Simulation summary

1. Hg2ZnTe3 in Cc, (010) surface, 6.8 Å film: DFT (r2SCAN) VBM depth below vacuum 5.2 eV
2. HfZr3Ta2N6 in Cm, neutral Zr vacancy (site 1 of 3), 36-atom cell: DFT-PBEsol near-Fermi-level density of states (DOS, window half-width ≈ 0.4 eV) 0.275 states/eV per atom
3. ScBi2SbSe6, sheet: DFT (r2SCAN) theoretical max. energy gap near EF 1.134 eV, theoretical occupied-unoccupied gap 1.134 eV
4. SrAs in Immm, (1 0 0) facet, film 11.4 angstroms in thickness: DFT (r2SCAN) surface energy per unit area 0.7 J/m2
5. Cu3AuAg2In4Sn2 in Fmm2: DFT (r2SCAN) theoretical density 8.653 g cm⁻³, average nearest-neighbour interatomic distance 2.697 Å, a-axis lattice constant 8.966 Å, cell length b 8.986 Å, lattice parameter c 12.39 Å, average distance between Au and its 8 nearest neighbours 2.813 Å
6. YSc2Ga3N6 in C2/m, neutral N monovacancy (V_N) (site 1 of 2), relative to the pure elements, supercell of 36 atoms: hybrid DFT (HSE06) (remark: doubtful: it includes the strain energy of another functional's geometry) energy of formation 3.7 eV
7. CaB2S4 in Cc: DFT-PBEsol theoretical max. energy gap near EF 2.386 eV, theoretical occupied-unoccupied gap 2.386 eV
8. CsK2Cl3 in Immm: DFT-PBEsol Voigt–Reuss–Hill shear modulus 8.24 GPa, E_VRH 21.19 GPa, polycrystalline Poisson's ratio ν (Hill average) 0.286, polycrystalline longitudinal sound velocity 3.269 km s⁻¹, polycrystalline transverse sound velocity 1.790 km s⁻¹
9. MoCo2Ni in I-4m2: SCAN+rVV10 magnetic moment 0.6 μB per atom
10. SrAgO2 in C2/m, Hg substituting for Ag (Hg_Ag) (10-fold site), site fraction 1/6: DFT-PBEsol energy of substitution -0.1 eV
11. TiW4CN4 in Amm2: DFT (r2SCAN) near-Fermi-level density of states (DOS, window half-width ≈ 0.4 eV) 0.325 states/eV per atom
12. GaAs in P4_2/mnm, (1 0 0) facet, film 6.9 angstroms in thickness: Tersoff (force field) surface energy per unit area 0.6 J/m2; vs observed: GaAs (zinc-blende, F-43m): surface energy 0.86 J/m² ((110) face)
13. Cd2OTe in I-42d: DFT-PBEsol formation enthalpy -0.6 eV per atom
14. MgAg2GaF7 weberite, Cl substituting for F (Cl_F) (next to 1 Ga), site fraction 1/28: r2SCAN+D4 theoretical max. energy gap near EF 2.168 eV, theoretical occupied-unoccupied gap 2.168 eV
15. ordered Hf0.5Zr0.5Se1.25Te0.75 in P3m1: r2SCAN+D3(BJ) near-Fermi-level density of states (DOS, window half-width ≈ 0.4 eV) 0.187 states/eV per atom
16. MgCd2S3 in Cm: DFT (LDA) theoretical max. energy gap near EF 1.387 eV, theoretical occupied-unoccupied gap 1.387 eV
17. Ba2CuSi2O7 in P-421m: DFT (LDA) highest spin moment of any atom 0.103 μ_B
18. LaCrO4 in P2_1/c: DFT (r2SCAN) highest spin moment of any atom 0.809 μ_B
19. CdTe in Pbca, (1 1 0) facet, film 9.0 angstroms in thickness: DFT-PBEsol VBM depth below vacuum 5.5 eV; vs observed: CdTe (F-43m): ionisation energy 5.78 eV ((110) face, photothreshold)
20. CoPtNi2Al2 in P4mm, (110) surface, 6.0 Å film: hybrid DFT (HSE06) near-Fermi-level density of states (DOS, window half-width ≈ 0.2 eV) 0.247 states/eV per atom, degree of spin polarisation around EF 17.64 %, highest spin moment of any atom 1.940 μ_B
21. RbHS in Cmcm, (1 0 0) facet, film 12.2 angstroms in thickness: MS1 theoretical Eg 3.6 eV
22. GeTe2, (001)-oriented film, slab thickness of about 12 Å: DFT-PBEsol theoretical Eg^dir 0.277 eV
23. Li2MgGeS4 in I-4, neutral S-on-Ge antisite defect (S_Ge), supercell of 32 atoms: DFT-PBEsol theoretical max. energy gap near EF 0.930 eV, theoretical occupied-unoccupied gap 0.930 eV
24. Y2Pt4InGa in P-3m1, (10-10) surface, 11.5 Å film: optB86b-vdW WF 3.9 eV
25. LaIr2GaGe in P4/nmm: DFT-PBEsol bulk modulus K 159 GPa
26. RhPt5Zn6 in P2/m, neutral Zn monovacancy (V_Zn) (next to 7 Pt, 1 Rh and 4 Zn), supercell of 24 atoms: TM near-Fermi-level density of states (DOS, window half-width ≈ 0.4 eV) 0.333 states/eV per atom
27. ordered Cd0.2Zn0.8Se0.4Te0.6 in R3m: DFT-PBEsol elastic stiffness constant C33 98.45 GPa, elastic stiffness constant C44 18.86 GPa, polycrystalline Poisson's ratio ν (Hill average) 0.313, polycrystalline longitudinal sound velocity 3.779 km s⁻¹, polycrystalline transverse sound velocity 1.970 km s⁻¹, θD^el 219.4 K
28. Hf4NbC2N3 in Cm: DFT-PBEsol near-Fermi-level density of states (DOS, window half-width ≈ 0.4 eV) 0.285 states/eV per atom
29. La2Ag2Al3 in C2/m, Zn substituting for Al (Zn_Al) (5-fold site), site fraction 1/12: DFT-PBEsol energy of substitution 0.2 eV
30. La3Fe2Cu2Si4 in Immm, neutral B interstitial, 33-atom cell: DFT (r2SCAN) near-Fermi-level density of states (DOS, window half-width ≈ 0.4 eV) 0.580 states/eV per atom
31. ordered PbSnSe0.5Te1.5 in C2/m, (0 1 0) facet, film 4.4 angstroms in thickness: hybrid DFT (HSE06) theoretical Eg^dir 1.496 eV
32. Ti3Pt2Zn in Pmma, Zr substituting for Ti (Zr_Ti) (next to 4 Pt, 4 Ti and 4 Zn), site fraction 1/12: DFT (r2SCAN) (remark: doubtful: it includes the strain energy of another functional's geometry) energy of substitution 0.3 eV